Hg2Zn2Se3Te (P-4m2), neutral interstitial Se (Se_i), 32 atoms per supercell; LDA (remark: doubtful: the cell, or its vacuum, may be too small for this result); theoretical gap between filled and empty levels: 0.000 eV
Zn2GeSiN4 (I-42m), neutral Si-site vacancy (V_Si), 40 atoms per supercell; B1WC; theoretical gap between filled and empty levels: 1.097 eV; net spin moment of the cell: 4 μB; largest spin moment on one atom: 0.569 μB
zinc-blende BeSe, Fe dopant on a Be site (Fe_Be), 1 in every 27 substituted; r2SCAN (remark: doubtful: the run may have ended in a false, metastable or unconverged electronic or spin state); theoretical gap between filled and empty levels: 0.000 eV
YCuTe2 (P2/m); PBEsol; theoretical gap between filled and empty levels: 0.000 eV
HfZrS2Te2, Sc substituting for Hf in a sheet, 1 in 6; PBEsol; theoretical gap between filled and empty levels: 0.000 eV
Cr3Mn3O8 (C2/m), Ta substituting for Cr (site 1 of 2), 1 in 6; N12 (remark: not the ground state; doubtful: the moment doesn't fit the electron count, so bands are partly filled on this k-mesh); theoretical gap between filled and empty levels: 0.000 eV
Cu2Ga2Se3Te (C2), Hg substituting for Ga, 12.5% Hg; PBEsol; theoretical gap between filled and empty levels: 0.000 eV
In3PAsSb (Pmm2), neutral antisite As on the P sublattice (As_P) (site 2 of 2), 24 atoms per supercell; vdW-DF; theoretical gap between filled and empty levels: 0.000 eV
VOF2 (Pnn2), N substituting for O, 1 in 8; HSE06; theoretical gap between filled and empty levels: 3.290 eV; net spin moment of the cell: 7 μB; largest spin moment on one atom: 0.808 μB
SbAsTe3 (Pnma), Bi substituting for Te (next to 1 As and 2 Sb), 1 in 24; MS1; theoretical gap between filled and empty levels: 0.000 eV
Sc6WSb2 (P31m), Y dopant on a Sc site (Y_Sc) (11-fold site), 1 in every 18 substituted; r2SCAN; theoretical gap between filled and empty levels: 0.000 eV
Cs2InCl5 (P4/mmm), Te dopant on a Cl site (Te_Cl) (6-fold site), 1 in every 20 substituted; HSE06; theoretical gap between filled and empty levels: 1.614 eV; net spin moment of the cell: 1 μB; largest spin moment on one atom: 0.562 μB
MgMnCr4Se8 (F-43m), neutral Cr-site vacancy (V_Cr), 28 atoms per supercell; PBEsol; theoretical gap between filled and empty levels: 0.000 eV
NbWMoCu (F-43m), Pd dopant on a Cu site (Pd_Cu), 1 in every 8 substituted; PBEsol; theoretical gap between filled and empty levels: 0.000 eV
Ge5Si2 (R3m), neutral Ge vacancy (site 3 of 10), 42-atom cell; rVV10; theoretical gap between filled and empty levels: 0.000 eV
alpha-PbO2 (Pbcn), Bi dopant on a Pb site (Bi_Pb), 1 in every 8 substituted; HSE06; theoretical gap between filled and empty levels: 0.000 eV
SnGe3S2Se2 (R3m), neutral Ge vacancy (site 2 of 3), 32-atom cell; PBEsol; theoretical gap between filled and empty levels: 0.000 eV
MnTiVSe4 (P1), Cd dopant on a Ti site (Cd_Ti), 1 in every 4 substituted; LDA; theoretical gap between filled and empty levels: 0.000 eV
Ag2ZnGeTe4 (I-4), Ga dopant on a Ge site (Ga_Ge), 1 in every 4 substituted; HSE06; theoretical gap between filled and empty levels: 0.000 eV
ZnIn2S4, nanosheet; PBEsol; theoretical gap between filled and empty levels: 0.000 eV
Hg3ZnTe4 (R3m), vanadium dopant on a Zn site, 1 in every 4 substituted; LDA; theoretical gap between filled and empty levels: 0.000 eV
LiAg2SbSe4 (I-4), Cd dopant on an Ag site (Cd_Ag) (site 2 of 2), 1 in every 8 substituted; HSE06; theoretical gap between filled and empty levels: 0.000 eV
Ba5Nb4O15 (P-3m1), Ni dopant on a Nb site (Ni_Nb) (3-fold site), 1 in every 4 substituted; r2SCAN; theoretical gap between filled and empty levels: 0.139 eV
Na2CdPbO4 (P2/m), Bi substituting for Pb, 1 in 4; HISS; theoretical gap between filled and empty levels: 0.811 eV; net spin moment of the cell: 1 μB; largest spin moment on one atom: 0.218 μB